DFT results

- Sr2Ru2As2N (space group C2/m, #12), substitutional P on the As site, substituted fraction x = 1/8: r2SCAN+SOC (remark: doubtful: it includes the strain energy of another functional's geometry) ΔE_sub -0.37 eV
- fluorite-type CoSi2 (space group Fm-3m), Mg substituting for Si, 1 in 16: LDA (remark: doubtful: it includes the strain energy of another functional's geometry) ΔE_sub 1.50 eV